Ba2BiAlSeS4 [Pnma] by r2SCAN+rVV10 => formation energy from the elements -1.7 eV/atom
InGaSe3 [P31c] by r2SCAN+rVV10 => formation energy from the elements -0.7 eV/atom
La3Ta2N6 [I4/mmm] by DFT-r2SCAN => formation energy from the elements -1.6 eV/atom
Al2HfO5 [Pbam] by DFT-r2SCAN => formation energy from the elements -3.4 eV/atom
Ta7Te4Se9 [P1] by r2SCAN+rVV10 => formation energy from the elements -0.8 eV/atom
Zr3Ir [I-42m] by DFT-r2SCAN => formation energy from the elements -0.6 eV/atom
Sm2Ta2O7Cl2 [C2/m] by DFT-r2SCAN => formation energy from the elements -3.3 eV/atom
Be3Ta2N4 [P63/mmc] by DFT-r2SCAN => formation energy from the elements -1.2 eV/atom
KNa2Ba2H5Br2 [I4/mmm] by HSEsol => formation energy from the elements -0.9 eV/atom
LiHgZn3InS6 [Pm] by DFT-r2SCAN => formation energy from the elements -0.9 eV/atom
AlTi15O32 [I-4m2] by DFT-r2SCAN => formation energy from the elements -3.3 eV/atom
rhombohedral BiFeO3 [R3c] by DFT-r2SCAN => formation energy from the elements -1.5 eV/atom
Ni8Nb15WO48 [P1] by r2SCAN+U => formation energy from the elements -2.6 eV/atom
WB [I41/amd] by DFT-r2SCAN => formation energy from the elements 0.8 eV/atom; vs experiment: WB (tetragonal, I41/amd): formation enthalpy -71.1 kJ/mol (298 K)
Mg2TiO4 [P4122] by r2SCAN+U => formation energy from the elements -3.2 eV/atom; vs experiment: Mg2TiO4 (Fd-3m): formation enthalpy -2164 kJ/mol, or -3.2046 eV/atom (298 K)
Sc6Ti10C15 [Im-3m] by DFT-r2SCAN => formation energy from the elements -0.8 eV/atom